First-principles data

1. decomposition of surface-bound N<sub>2</sub>H<sub>4</sub> to surface-bound NH<sub>2</sub>NH and hydrogen adatom on Mo(111): rev-vdW-DF2 transition-state N–H bond length for the bond being broken 1.32 Å, ν<sub>imag</sub> of the transition state (magnitude, slab frozen) 1247 cm^-1, Bader charge on the adsorbate in the transition state (net) -0.36 e, ΔZPE‡ (forward) -0.18 eV
2. the reaction Ta((CH3)3CN)(NH3)* → Ta((CH3)3CN)(NH2)* + H* on N-terminated ε-TaN(10-11): rev-vdW-DF2 transition-state N–H bond length for the bond being broken 1.33 Å, ν<sub>imag</sub> of the transition state (magnitude, slab frozen) 1233 cm^-1, Bader charge on the adsorbate in the transition state (net) 0.42 e, ΔZPE‡ (forward) -0.16 eV
3. the reaction Mo((CH3)3CN)2(NH)* → Mo((CH3)3CN)2N* + H* on Mo/N-terminated β-Mo2N(001): rev-vdW-DF2 (remark: the program warned about an electronic state) transition-state N–H bond length for the bond being broken 1.43 Å, ν<sub>imag</sub> of the transition state (magnitude, slab frozen) 1259 cm^-1, Bader charge on the adsorbate in the transition state (net) -1.32 e, ΔZPE‡ (forward) -0.20 eV
4. decomposition of surface-bound NH<sub>3</sub> to surface-bound NH<sub>2</sub> and hydrogen adatom on Ir(111): rev-vdW-DF2 transition-state N–H bond length for the bond being broken 1.66 Å, ν<sub>imag</sub> of the transition state (magnitude, slab frozen) 828 cm^-1, Bader charge on the adsorbate in the transition state (net) -0.08 e, ΔZPE‡ (forward) -0.24 eV